First-principles data

Q: What does vdW-DF2 give for SnGaRu4Sc2 (space group P4/mmm, #123)?
A: The DOS within ~0.2 eV of EF is 1.195 states/eV per atom.

Q: What does GGA-PBEsol give for TiNb3Ga4 (space group Pmm2)?
A: The DOS within ~0.2 eV of EF is 0.403 states/eV per atom.

Task: estimate the DFT-LDA result for Co4Cu2AgIr (space group P3m1, #156).
Answer: DOS within ~0.2 eV of EF 0.891 states/eV per atom, spin polarisation of the electronic states near the Fermi level -55.81 % and highest spin moment of any atom 1.753 μ_B

Q: What does r2SCAN meta-GGA give for Pt4Ir3 (space group Imm2, #44) (constrained to the Ir3Co4 lattice)?
A: The DOS within ~0.2 eV of EF is 1.026 states/eV per atom.